We ran LAK + Boltzmann transport with a constant mean free path on alpha-ThSi2-type LaSi₂ (space group I4₁/amd, tetragonal) (relaxed using the r2SCAN functional) (remark: the same calculation in r2SCAN missed its lab check) and found that its apparent carrier density from the size of the mean Hall coefficient at 295 K is 6.81 ×10²² cm⁻³ and its Hall mobility at 295 K per nm of mean free path is 0.624 cm²/(V s). When HfOs (space group Pm-3m) (r2SCAN structure) is calculated with r2SCAN+SOC + Boltzmann transport with a constant mean free path (remark: the same calculation in r2SCAN missed its lab check), the apparent carrier density from the size of the mean Hall coefficient at 295 K is 0.998 ×10²² cm⁻³ and the Hall mobility at 295 K per nm of mean free path is 2.01 cm²/(V s). When NiSrSi₃ (space group I4mm, tetragonal) (relaxed using the r2SCAN functional) is calculated with LAK + Boltzmann transport with a constant mean free path (remark: the same calculation in r2SCAN missed its lab check), the apparent carrier density from the size of the mean Hall coefficient at 295 K is 6.23 ×10²² cm⁻³ and the Hall mobility at 295 K per nm of mean free path is 0.642 cm²/(V s). We ran PBEsol + Boltzmann transport with a constant mean free path on Cu3Au-type Ir₃Ti (relaxed using the r2SCAN functional) (remark: the same calculation in r2SCAN missed its lab check) and found that its apparent carrier density from the size of the mean Hall coefficient at 295 K is 3.91 ×10²² cm⁻³ and its Hall mobility at 295 K per nm of mean free path is 2.07 cm²/(V s). We ran HSE06 + Boltzmann transport with a constant mean free path on Sn₃CuZr₅ (space group P6₃/mcm, hexagonal) (relaxed using the r2SCAN functional) (remark: the same calculation in r2SCAN missed its lab check; may not be converged; so anisotropic that a polycrystal's value can lie far from the mean) and found that its apparent carrier density from the size of the mean Hall coefficient at 295 K is 1.89 ×10²² cm⁻³ and its Hall mobility at 295 K per nm of mean free path is 1.60 cm²/(V s). When CoLaSi₃ (space group I4mm, tetragonal) (relaxed using the r2SCAN functional) is calculated with r2SCAN + Boltzmann transport with a constant mean free path (remark: this method missed its lab check; the bands' parts of the mean Hall coefficient nearly cancel, so unequal scattering could change even its sign), the apparent carrier density from the size of the mean Hall coefficient at 295 K is 8.22 ×10²² cm⁻³ and the Hall mobility at 295 K per nm of mean free path is 0.426 cm²/(V s). We ran PBEsol + Boltzmann transport with a constant mean free path on Y₅Ge₃ (space group P6₃/mcm, hexagonal) (relaxed using the r2SCAN functional) (remark: the same calculation in r2SCAN missed its lab check) and found that its apparent carrier density from the size of the mean Hall coefficient at 295 K is 0.388 ×10²² cm⁻³ and its Hall mobility at 295 K per nm of mean free path is 3.84 cm²/(V s). When Ni4B3 (space group C2/c) (r2SCAN structure, axes b < a < c) is calculated with LAK + Boltzmann transport with a constant mean free path (remark: the same calculation in r2SCAN missed its lab check), the apparent carrier density from the size of the mean Hall coefficient at 295 K is 5.79 ×10²² cm⁻³ and the Hall mobility at 295 K per nm of mean free path is 0.665 cm²/(V s). We ran PBEsol + Boltzmann transport with a constant mean free path on SrAu2Sn2 (space group P4/nmm) (r2SCAN structure) (remark: the same calculation in r2SCAN missed its lab check) and found that its apparent carrier density from the size of the mean Hall coefficient at 295 K is 2.35 ×10²² cm⁻³ and its Hall mobility at 295 K per nm of mean free path is 1.70 cm²/(V s). We ran r2SCAN+SOC + Boltzmann transport with a constant mean free path on hcp Re (space group P63/mmc) (r2SCAN structure) (remark: the same calculation in r2SCAN missed its lab check; the lattice has imaginary phonons at 295 K in one or more functionals) and found that its apparent carrier density from the size of the mean Hall coefficient at 295 K is 4.17 ×10²² cm⁻³ and its Hall mobility at 295 K per nm of mean free path is 1.89 cm²/(V s). When Bi₂Pd₃S₂ (space group C2/m, monoclinic) (r²SCAN geometry, cell setting with c < b < a) is calculated with LAK + Boltzmann transport with a constant mean free path (remark: the same calculation in r2SCAN missed its lab check; so anisotropic that a polycrystal's value can lie far from the mean), the apparent carrier density from the size of the mean Hall coefficient at 295 K is 3.58 ×10²² cm⁻³ and the Hall mobility at 295 K per nm of mean free path is 0.708 cm²/(V s). We ran r2SCAN + Boltzmann transport with a constant mean free path on ScGe (space group Cmcm, orthorhombic) (crystal structure from r2SCAN, cell edges c, a, b in order of increasing length) (remark: this method missed its lab check; so anisotropic that a polycrystal's value can lie far from the mean) and found that its apparent carrier density from the size of the mean Hall coefficient at 295 K is 2.39 ×10²² cm⁻³ and its Hall mobility at 295 K per nm of mean free path is 1.65 cm²/(V s). When Ta5Ge3 (space group I4/mcm) (r2SCAN structure) is calculated with LAK + Boltzmann transport with a constant mean free path (remark: the same calculation in r2SCAN missed its lab check; the mean Hall coefficient's sign depends on the scattering that is assumed), the apparent carrier density from the size of the mean Hall coefficient at 295 K is 0.468 ×10²² cm⁻³ and the Hall mobility at 295 K per nm of mean free path is 4.56 cm²/(V s). We ran r2SCAN+SOC + Boltzmann transport with a constant mean free path on Pd₂Ca₅ (space group C2/c, monoclinic) (r2SCAN-relaxed structure, b < c < a) (remark: the same calculation in r2SCAN missed its lab check) and found that its apparent carrier density from the size of the mean Hall coefficient at 295 K is 1.74 ×10²² cm⁻³ and its Hall mobility at 295 K per nm of mean free path is 1.33 cm²/(V s). We ran r2SCAN + Boltzmann transport with a constant mean free path on anti-CdI2-type Ti2O (space group P-3m1) (r2SCAN structure) (remark: this method missed its lab check) and found that its apparent carrier density from the size of the mean Hall coefficient at 295 K is 2.47 ×10²² cm⁻³ and its Hall mobility at 295 K per nm of mean free path is 1.57 cm²/(V s). When Zr₅GeSb₃ (space group P6₃/mcm, hexagonal) (relaxed using the r2SCAN functional) is calculated with r2SCAN+SOC + Boltzmann transport with a constant mean free path (remark: the same calculation in r2SCAN missed its lab check), the apparent carrier density from the size of the mean Hall coefficient at 295 K is 0.493 ×10²² cm⁻³ and the Hall mobility at 295 K per nm of mean free path is 4.84 cm²/(V s). When ZnIr₅Mg₂B₂ (space group P4/mbm, tetragonal) (relaxed using the r2SCAN functional) is calculated with r2SCAN + Boltzmann transport with a constant mean free path (remark: this method missed its lab check; so anisotropic that a polycrystal's value can lie far from the mean), the apparent carrier density from the size of the mean Hall coefficient at 295 K is 5.93 ×10²² cm⁻³ and the Hall mobility at 295 K per nm of mean free path is 0.840 cm²/(V s). We ran PBEsol + Boltzmann transport with a constant mean free path on In₁₁Ni₆La₅ (space group Cmmm, orthorhombic) (crystal structure from r2SCAN, cell edges c, a, b in order of increasing length) (remark: the same calculation in r2SCAN missed its lab check; so anisotropic that a polycrystal's value can lie far from the mean) and found that its apparent carrier density from the size of the mean Hall coefficient at 295 K is 5.31 ×10²² cm⁻³ and its Hall mobility at 295 K per nm of mean free path is 0.301 cm²/(V s). We ran PBEsol + Boltzmann transport with a constant mean free path on Heusler Zn₂AuCu (space group Fm-3m, cubic) (relaxed using the r2SCAN functional) (remark: the same calculation in r2SCAN missed its lab check; the lattice has imaginary phonons at 295 K in one or more functionals) and found that its apparent carrier density from the size of the mean Hall coefficient at 295 K is 12.8 ×10²² cm⁻³ and its Hall mobility at 295 K per nm of mean free path is 0.607 cm²/(V s). When MgPd2 (space group Pnma) (r2SCAN structure, axes b < a < c) is calculated with r2SCAN+SOC + Boltzmann transport with a constant mean free path (remark: the same calculation in r2SCAN missed its lab check; so anisotropic that a polycrystal's value can lie far from the mean), the apparent carrier density from the size of the mean Hall coefficient at 295 K is 1.85 ×10²² cm⁻³ and the Hall mobility at 295 K per nm of mean free path is 1.83 cm²/(V s). When L12 Rh₃Nb (relaxed using the r2SCAN functional) is calculated with r2SCAN + Boltzmann transport with a constant mean free path (remark: this method missed its lab check; the bands' parts of the mean Hall coefficient nearly cancel, so unequal scattering could change even its sign), the apparent carrier density from the size of the mean Hall coefficient at 295 K is 6.51 ×10²² cm⁻³ and the Hall mobility at 295 K per nm of mean free path is 1.02 cm²/(V s). When ZnAg₂Mg (space group Fm-3m, cubic) (relaxed using the r2SCAN functional) is calculated with r2SCAN + Boltzmann transport with a constant mean free path (remark: this method missed its lab check), the apparent carrier density from the size of the mean Hall coefficient at 295 K is 11.2 ×10²² cm⁻³ and the Hall mobility at 295 K per nm of mean free path is 0.632 cm²/(V s). We ran PBEsol + Boltzmann transport with a constant mean free path on PtScGe (space group Pnma, orthorhombic) (crystal structure from r2SCAN, cell edges b, a, c in order of increasing length) (remark: the same calculation in r2SCAN missed its lab check; so anisotropic that a polycrystal's value can lie far from the mean) and found that its apparent carrier density from the size of the mean Hall coefficient at 295 K is 2.68 ×10²² cm⁻³ and its Hall mobility at 295 K per nm of mean free path is 1.35 cm²/(V s). When Ru₅Nb₃B₂ (space group P4/mbm, tetragonal) (relaxed using the r2SCAN functional) is calculated with PBEsol + Boltzmann transport with a constant mean free path (remark: the same calculation in r2SCAN missed its lab check; so anisotropic that a polycrystal's value can lie far from the mean), the apparent carrier density from the size of the mean Hall coefficient at 295 K is 0.251 ×10²² cm⁻³. We ran r2SCAN + Boltzmann transport with a constant mean free path on CaCu (space group P21/m) (r2SCAN structure, axes b < a < c) (remark: this method missed its lab check; so anisotropic that a polycrystal's value can lie far from the mean) and found that its apparent carrier density from the size of the mean Hall coefficient at 295 K is 1.58 ×10²² cm⁻³ and its Hall mobility at 295 K per nm of mean free path is 2.12 cm²/(V s). When Ti2Rh6B (space group Fm-3m) (r2SCAN structure) is calculated with r2SCAN + Boltzmann transport with a constant mean free path (remark: this method missed its lab check; the bands' parts of the mean Hall coefficient nearly cancel, so unequal scattering could change even its sign), the apparent carrier density from the size of the mean Hall coefficient at 295 K is 39.2 ×10²² cm⁻³ and the Hall mobility at 295 K per nm of mean free path is 0.146 cm²/(V s). When RhBe (space group Pm-3m) (r2SCAN structure) is calculated with HSE06 + Boltzmann transport with a constant mean free path (remark: the same calculation in r2SCAN missed its lab check), the apparent carrier density from the size of the mean Hall coefficient at 295 K is 5.07 ×10²² cm⁻³ and the Hall mobility at 295 K per nm of mean free path is 1.98 cm²/(V s). We ran r2SCAN + Boltzmann transport with a constant mean free path on RuSb (space group Pnma, orthorhombic) (crystal structure from r2SCAN, cell edges b, a, c in order of increasing length) (remark: this method missed its lab check) and found that its apparent carrier density from the size of the mean Hall coefficient at 295 K is 3.90 ×10²² cm⁻³ and its Hall mobility at 295 K per nm of mean free path is 1.30 cm²/(V s). We ran PBEsol + Boltzmann transport with a constant mean free path on CsCl-type CuSc (relaxed using the r2SCAN functional) (remark: the same calculation in r2SCAN missed its lab check) and found that its apparent carrier density from the size of the mean Hall coefficient at 295 K is 10.7 ×10²² cm⁻³ and its Hall mobility at 295 K per nm of mean free path is 0.604 cm²/(V s). When B2 ZnRh (relaxed using the r2SCAN functional) is calculated with LAK + Boltzmann transport with a constant mean free path (remark: the same calculation in r2SCAN missed its lab check), the apparent carrier density from the size of the mean Hall coefficient at 295 K is 3.96 ×10²² cm⁻³ and the Hall mobility at 295 K per nm of mean free path is 2.14 cm²/(V s). We ran r2SCAN+SOC + Boltzmann transport with a constant mean free path on LaB₂C₂ (space group P4/mbm, tetragonal) (relaxed using the r2SCAN functional) (remark: the same calculation in r2SCAN missed its lab check) and found that its apparent carrier density from the size of the mean Hall coefficient at 295 K is 2.02 ×10²² cm⁻³ and its Hall mobility at 295 K per nm of mean free path is 1.79 cm²/(V s). We ran r2SCAN + Boltzmann transport with a constant mean free path on CaGaN (space group P4/nmm) (r2SCAN structure) (remark: this method missed its lab check; so anisotropic that a polycrystal's value can lie far from the mean) and found that its apparent carrier density from the size of the mean Hall coefficient at 295 K is 1.01 ×10²² cm⁻³ and its Hall mobility at 295 K per nm of mean free path is 2.45 cm²/(V s).